r2SCAN ΔSCF predicts that the (P$_\text{In}$–P$_\text{In}$) defect complex in InP (indium phosphide) (charge +2, atom: P with 4 P at 2.23 to 2.26 Å, part of the defect) (remark: such values missed their lab check, which had only other elements; one k-point can split like atoms by about 0.3 eV) has a core-level P 2p binding-energy shift (relative to the perfect crystal) of 3.08 eV, an initial-state part of the P 2p shift (relative to the perfect crystal) of 2.97 eV and a final-state (screening) part of the P 2p shift (relative to the perfect crystal) of 0.11 eV.